{"compound": "LaCrC2", "space_group": "Amm2", "system": "at 2 GPa", "method": "BLYP", "density of states within about 0.2 eV of the Fermi energy [states/eV per atom]": 0.368, "average Fermi velocity [10⁵ m/s]": 2.564, "degree of spin polarisation around E_F [%]": 9.15, "largest local magnetic moment (spin contribution) [μ_B]": 1.419}
{"compound": "TiCo4Ge6", "space_group": "I-42m, No. 121", "method": "DFT (r2SCAN)", "calculated energy band gap [eV]": 0.0}
{"compound": "Ti3Ru4Ge4", "space_group": "Immm, No. 71", "method": "PET-OMAD-S (machine-learned potential)", "lowest ω_opt(Γ) (< 0 if imaginary) [cm⁻¹]": 82.87}
{"compound": "Ca2SiSe4", "space_group": "Cmmm, No. 65", "method": "SevenNet-l3i5 (machine-learned potential)", "volume per atom [Å3/atom]": 28}